First-principles data

## baddeleyite-type HfO2, complex of a sulfur dopant on an oxygen site and a scandium dopant on a hafnium site (S_O–Sc_Hf)
PBE0 results
remark: S_O–Sc_Hf(+5) may not be converged; the host may rearrange around S_O(+6); S_O(+6) may not be converged; a level of S_O–Sc_Hf may be missing
E_b (positive if bound) for S_O (q = +6) + Sc_Hf (q = -1) ⇌ (S_O–Sc_Hf) (q = +5): 2.06 eV

## β-Si3N4, complex of a boron dopant on a silicon site and a boron dopant on a silicon site (B_Si–B_Si)
DFT-r2SCAN results
E_b (positive if bound) for B_Si (q = -1) + B_Si (q = 0) ⇌ (B_Si–B_Si) (q = -1): 0.30 eV
E_b (positive if bound) for B_Si (q = -1) + B_Si (q = -1) ⇌ (B_Si–B_Si) (q = -2): -0.73 eV

## Si, complex of a substitutional arsenic atom and nickel in an interstitial position (As_Si–Ni_i)
DFT-HSE06 results
remark: As_Si–Ni_i(0) is lower with its parts further apart
E_b (positive if bound) for n-type limit, E_F = E_c: -0.08 eV
E_b (positive if bound) for neutral defects: -0.08 eV

## α-Al2O3, complex of a chlorine dopant on an oxygen site and a zirconium dopant on an aluminum site (Cl_O–Zr_Al)
DFT-HSE06 results
remark: Cl_O–Zr_Al(-1) has rearranged away from the named sites; the host may rearrange around Cl_O–Zr_Al(-1)
E_b (positive if bound) for Cl_O (q = +1) + Zr_Al (q = -1) + e⁻ ⇌ (Cl_O–Zr_Al) (q = -1): 1.82 eV

## c-In2O3, complex of a magnesium dopant on an indium site and an oxygen vacancy (Mg_In–V_O)
DFT-HSE06 results
remark: the host may rearrange around Mg_In(+1)
E_b (positive if bound) for Fermi level at the host's own trapped hole's level: 0.25 eV

## alpha-quartz SiO2 (P3221), S on O's site next to interstitial Cu
DFT-r2SCAN results
remark: the host may rearrange around S_O–Cu_i(-1); the host may rearrange around Cu_i(-1)
E_b (positive if bound) for S_O (q = 0) + Cu_i (q = -1) ⇌ (S_O–Cu_i) (q = -1): 0.69 eV

## β-Ga2O3, complex of an oxygen interstitial and an oxygen interstitial (O_i–O_i)
PBE0 results
E_b (positive if bound) for O_i (q = +1) + O_i (q = +1) ⇌ (O_i–O_i) (q = +2): 0.02 eV
E_b (positive if bound) for O_i (q = 0) + O_i (q = 0) ⇌ (O_i–O_i) (q = 0): 0.25 eV
E_b (positive if bound) for O_i (q = -2) + O_i (q = 0) ⇌ (O_i–O_i) (q = -2): 1.06 eV

## 4H-SiC, complex of a chlorine dopant on a carbon site and a carbon vacancy (Cl_C–V_C)
DFT-r2SCAN results
E_b (positive if bound) for Cl_C (q = +3) + V_C (q = 0) ⇌ (Cl_C–V_C) (q = +3): 1.47 eV
E_b (positive if bound) for Cl_C (q = +2) + V_C (q = 0) ⇌ (Cl_C–V_C) (q = +2): 2.21 eV

## InGaZnO4 (P2/m), N on O's site next to N on O's site, an ordered alloy
DFT-HSE06 results
E_b (positive if bound) for N_O (q = 0) + N_O (q = +1) ⇌ (N_O–N_O) (q = +1): 1.74 eV
E_b (positive if bound) for N_O (q = -1) + N_O (q = 0) ⇌ (N_O–N_O) (q = -1): 0.00 eV
E_b (positive if bound) for N_O (q = -1) + N_O (q = -1) ⇌ (N_O–N_O) (q = -2): -0.21 eV

## GaN, complex of a manganese dopant on a gallium site and a nitrogen interstitial (Mn_Ga–N_i)
DFT-r2SCAN results
E_b (positive if bound) for Mn_Ga (q = +1) + N_i (q = +1) ⇌ (Mn_Ga–N_i) (q = +2): 1.00 eV
E_b (positive if bound) for Mn_Ga (q = 0) + N_i (q = +1) ⇌ (Mn_Ga–N_i) (q = +1): 1.44 eV
E_b (positive if bound) for Mn_Ga (q = -1) + N_i (q = +1) ⇌ (Mn_Ga–N_i) (q = 0): 2.18 eV
E_b (positive if bound) for Mn_Ga (q = -1) + N_i (q = 0) ⇌ (Mn_Ga–N_i) (q = -1): 1.56 eV

## h-BN (P63/mmc), Al on B's site next to Al on B's site
DFT-HSE06 results
remark: Al_B–Al_B(-1) has rearranged away from the named sites; some electrons of Al_B(-2) may be the host's own
E_b (positive if bound) for n-type limit, E_F = E_c: 0.05 eV

## ZnTe (F-43m), N on Te's site next to a vacancy of Zn
DFT-HSE06 results
remark: N_Te–v_Zn(+1) can rearrange into a lower defect; the host may rearrange around N_Te–v_Zn(+1); N_Te–v_Zn can rearrange into a lower defect
E_b (positive if bound) for N_Te (q = -1) + V_Zn (q = 0) + 2 h⁺ ⇌ (N_Te–V_Zn) (q = +1): 0.57 eV